r2SCAN-D4//PBE0-D3(BJ) gives the gas-phase reaction HfCl2 → HfCl + Cl (remark: not checked against measurements; spin-orbit coupling is treated only roughly; the program warned about an electronic state) a bond dissociation enthalpy at 298 K of 532.3 kJ mol⁻¹.
rev-vdW-DF2 gives the bond-breaking step that turns adsorbed AlCl2I into adsorbed AlClI plus chlorine adatom on Al/Rh-terminated RhAl(110) (remark: the saddle has no imaginary mode on a rigid slab) a d(Al–Cl) at the transition state for the bond being cleaved of 3.23 angstrom, a net Bader charge of the adsorbate at the transition state of -0.05 e and a ZPE(TS) − ZPE(reactant state) of 0.00 eV.
LAK on r2SCAN geometries predicts that a Zn atom (bonded to 4 O at 1.92 to 2.18 Å) in amorphous multicomponent oxide with In, Ga and Zn cations in a mole ratio of 5:1:3 (defect-free, quenched sample 2) (remark: such values missed their lab check; a learned potential made the glass) has a ⁶⁷Zn quadrupolar coupling constant C_Q of 34.0 MHz.
r2SCAN predicts that a Zn atom (bonded to 4 O; 2.64 Å from the defect) at interstitial H (charge -1; as H on metal; nearest metals Zn at 1.6 Å, In at 2.1 Å, Zn at 2.6 Å, Zn at 3.2 Å and Zn at 3.2 Å) in amorphous In-Zn-O with In:Zn = 1:5 (remark: not checked against measurements; a learned potential made the glass; usually not the lowest form at this charge; without the cell's charged background, about 0.2 eV higher per unit of positive charge; with the core hole its sign may differ) has a Zn 1s binding energy shift in the initial-state approximation, relative to the Zn mean in the pristine film of 0.03 eV and a ΔEB(Zn 1s, initial state) with respect to the same site in the defect-free cell of -0.12 eV.
r2SCAN+rVV10 with PBEsol's Born charges and ε∞ gives a NaCl-type SrO–BaO superlattice with (110) orientation (2 and 2 cation planes in turn, stress-free, space group Pmmn, pseudocubic axes a ≤ b, single domain at 0 K and fixed strain) (remark: not checked against measurements) a minimum eigenvalue of the total (electronic + ionic) dielectric tensor of 27.2, an intermediate principal value of the static permittivity tensor of 31.2 and a static relative permittivity εr (maximum principal value) of 36.1.
r2SCAN gives ML GeS (structure type: SnS) (at +1% biaxial strain, uniform polarization reversal at fixed lattice) (remark: not checked against measurements) an activation barrier for polarization switching of 698.79 meV per 4-atom cell.
r2SCAN+rVV10 gives wurtzite GaN with Ca on 8.33% of the cation sites and Zr on 8.33% of the cation sites ((0001) film at 0% biaxial strain, one quasi-random Ga40Ca4Zr4N48 cell) (remark: not checked against measurements) a kt² of 3.8 %.
HSE06 on r2SCAN geometries predicts that a Zn atom (neighbours O at 1.86, 1.86 and 2.01 Å; nearest metal In at 3.02 Å; 2.51 Å from the defect) at an O vacancy (charge +2; the missing O was bonded to 3 In and 1 Zn; nearest metals In at 2.4 Å, In at 2.4 Å, In at 2.5 Å, Zn at 2.5 Å and Zn at 3.2 Å) in amorphous multicomponent oxide with In, Ga and Zn cations in a mole ratio of 4:1:1 (remark: such values missed their lab check; a learned potential made the glass) has a ⁶⁷Zn quadrupolar coupling constant C_Q of 49.1 MHz and an EFG asymmetry parameter η of 0.76.
r2SCAN-D4/SMD//B3LYP-D4 gives HF-mediated Si–N bond cleavage in the SiF3-N(SiH3)2 cluster model of SiN_x in water (3 further explicit waters, etchant at 1 mol/L, associative path) (remark: this method missed its lab check; the change with temperature is unreliable; ωB97M-V's Si-N barriers are far below those from measured etch rates) a log10 of the pseudo-first-order Eyring rate constant per bond in s⁻¹ at 80 °C and 1 mol/L etchant of 6.8.
harmonic transition-state theory on r2SCAN+rVV10//rev-vdW-DF2 predicts that Al(CH3O)(CH3)(a) → Al(CH3)(a) + CH3O(a) at the Al-terminated Al3Ta(110) surface (remark: the same calculation in rev-vdW-DF2 missed its lab check on barriers) has a log10 of the rate constant of the forward reaction in s⁻¹ at 200 °C of 3.2, a log10 of the rate constant of the forward reaction in s⁻¹ at 300 °C of 4.8, a log10 of the rate constant of the forward reaction in s⁻¹ at 400 °C of 5.9 and a log10 kb (s⁻¹ per site, unit coverages) at 300 °C of 10.6.
r2SCAN with spin–orbit coupling gives Zr5Sb4 (space group P63/mcm) (r2SCAN structure) an areal ballistic conductance for transport normal to the (0001) plane of 0.477 ×10¹⁵ S/m², an areal ballistic conductance for transport normal to the (10-10) plane of 0.299 ×10¹⁵ S/m², an areal ballistic conductance for transport normal to the (11-20) plane of 0.302 ×10¹⁵ S/m² and an areal ballistic conductance for transport normal to the (10-11) plane of 0.435 ×10¹⁵ S/m².
harmonic transition-state theory on optB88-vdW//rev-vdW-DF2 gives the reaction Ti(Cp)* → Ti* + (Cp)* on Al-terminated Al3Ti(110) (remark: the same calculation in rev-vdW-DF2 missed its lab check on barriers) a log10 of the rate constant of the forward reaction in s⁻¹ at 200 °C of -12.1, a log10 of the rate constant of the forward reaction in s⁻¹ at 300 °C of -7.7, a log10 of the rate constant of the forward reaction in s⁻¹ at 400 °C of -4.7 and a log10 kb (s⁻¹ per site, unit coverages) at 300 °C of 8.8.
optB88-vdW//r2SCAN+rVV10 predicts that the reaction Ru(PhEt)(Et-chd) → Ru(PhEt)* + Et-chd* (Ru(PhEt)(Et-chd) = (1-ethyl-1,4-cyclohexadiene)(ethylbenzene)ruthenium) at a full inhibitor layer of acetic acid (bound by AcOH → C2H3O2* + ½ H2; 5.6 per nm²), less one molecule per cell, on bare TiN(100) (1.78 nm² cell) (remark: not checked against measurements; a spectator ligand has slipped on or left its metal; from a constrained structure, not a true saddle) has a transition-state energy relative to the separated reactants of 1.80 eV, a surface reaction barrier starting from the adsorbed state of 3.13 eV and a transition-state destabilization by the inhibitor (positive if raised), inhibited minus uninhibited surface at their respective best sites of 1.82 eV.
CCSD(T)//PBE0-D3(BJ) gives the gas-phase reaction TiF4(PH3) → TiF4 + PH3 (remark: not checked against measurements) a bond dissociation enthalpy at 298 K of 20.9 kJ mol⁻¹.
LAK on r2SCAN geometries gives an In atom (neighbours O at 2.10, 2.10, 2.16 and 2.60 Å; nearest metal Zn at 2.91 Å; 2.24 Å from the defect) with the most spin in its sphere at an O vacancy (charge +1; the missing O was bonded to 1 In and 2 Zn; nearest metals Zn at 1.7 Å, In at 2.2 Å, Zn at 2.3 Å, Zn at 3.7 Å and In at 4.0 Å) in a-InGaZnO4 at a low density of 5.24 g/cm³ (remark: a learned potential made the glass; this form is never the stable one in HSE06) an integrated s spin density within the atom's PAW sphere of 0.102 electrons, a p-projected spin density integrated over the atomic PAW sphere of 0.083 electrons and a nd↑ − nd↓ in the atom's PAW sphere of 0.003 electrons.
LAK on r2SCAN geometries predicts that an O atom (bonded to 3 In and 1 Zn; 3.22 Å from the defect) at an O vacancy (charge +2; the missing O was bonded to 1 In and 2 Ga; nearest metals Ga at 2.6 Å, In at 2.7 Å, Ga at 2.8 Å, Zn at 3.3 Å and Ga at 3.3 Å) in amorphous multicomponent oxide with In, Ga and Zn cations in a mole ratio of 2:1:2 (remark: such values missed their lab check; a learned potential made the glass) has a ¹⁷O quadrupolar coupling constant C_Q of 2.87 MHz.
r2SCAN predicts that the Frank partial of interstitial type in BAs (space group F-43m) (Burgers vector 1/3⟨111⟩, line along ⟨110⟩, fault plane (111), core structure: 5/7 ring, with every atom fourfold, dipole array with cores 17 Å apart) (remark: the same calculation in HSE06 missed its lab check; the cell has little or no gap, so it may not be converged; bands overlap or are partly filled) has a highest occupied level relative to the bulk VBM, over both cores (bulk band gap 1.4 eV) of 0.25 eV and a lowest empty electronic level of the two cores, referenced to the bulk Ev (Eg,bulk = 1.4 eV) of 0.24 eV.
transition-state theory on HSE06-D3(BJ)//r2SCAN+rVV10 gives the etch step HF(g) → F (on 1 In) + H (on 1 As) (HF splitting its H-F bond, starting over In and As) on clean In0.5Ga0.5As(110) surface (1.46 nm² cell) (remark: not checked against measurements; the alloy is an ordered stand-in) a log10(r/s⁻¹) for barrier crossing per vacant site from the gas at 1 Torr and 250 °C of 4.6, a log10(r/s⁻¹) for barrier crossing per vacant site from the gas at 1 Torr and 600 °C of 4.0, a log10 of the rate constant in s⁻¹ for passage from the adsorbed state through the TS at 25 °C of 6.5, a log10 of the rate constant in s⁻¹ for passage from the adsorbed state through the TS at 250 °C of 9.0 and a log10 of the rate constant in s⁻¹ for passage from the adsorbed state through the TS at 600 °C of 10.4.
DD-r2SCAN gives a pair made of the Cl interstitial and S at a substitutional site in diamond cubic Si (space group Fd-3m, No. 227) (net spin 0 μB at charge +1 and 1 μB at charge 0) (remark: it has rearranged away from the named sites; one vibration describes it poorly; other motions may carry the capture; from an extrapolated curve; such barriers missed their lab check, and real ones can be far lower) a Marcus barrier for hole capture in charge state 0 of 0.19 eV.
transition-state theory on HSE06-D3(BJ)//r2SCAN+rVV10 gives the reaction MoOF4 → MoOF3* + F* on a-MoO3 with 4.1 OH/nm² (Mo native oxide model) (1.46 nm² cell, gas at 10 Pa) (remark: r2SCAN+rVV10 missed its lab check on sticking probabilities; from a constrained structure, not a true saddle; one patch of a glass that a learned potential made; with estimated vibrations) a decadic logarithm of the rate coefficient in s⁻¹ for reaction out of the adsorbed state at 250 °C of 1.2.
optB86b-vdW on r2SCAN geometries gives Li diffusing by the vacancy mechanism in cubic HfN (hafnium nitride) (space group Fm-3m, No. 225) (on Hf's site, paired with a vacancy of Hf) (remark: the same calculation in r2SCAN missed its lab check) a diffusion activation energy at constant vacancy concentration of 3.67 eV.
ωB97M-V//ωB97X-D3(BJ) predicts that gaseous In(SiCl3)Cl (name: chloro(trichlorosilyl)indium) (remark: not checked against measurements) has an electron affinity (adiabatic) of 3.25 eV.
LDA gives Ti-site co-substituted SrTiO3 perovskite (1 In + 1 Ta, 4-f.u. cell) (lowest arrangement found, stress-free, space group P1, pseudocubic axes a ≤ b ≤ c, single domain at 0 K and fixed strain) (remark: the same calculation in r2SCAN+rVV10 missed its lab check; a very soft mode makes the permittivity uncertain along one axis; the cell is polar, so this may be a frozen ferroelectric's response; omits the quantum motion that keeps real SrTiO3 non-polar) a minimum eigenvalue of the total (electronic + ionic) dielectric tensor of 65.4, an intermediate principal value of the static permittivity tensor of 97.9 and a static relative permittivity εr (maximum principal value) of 162.
PBE0-D3(BJ)//ωB97X-D3(BJ) gives gaseous MoCl4(NCMe)2 (name: bis(acetonitrile)tetrachloromolybdenum) (remark: the singlet is spin-contaminated, so the true gap is probably about twice this) a triplet-to-singlet electronic energy change of 0.31 eV.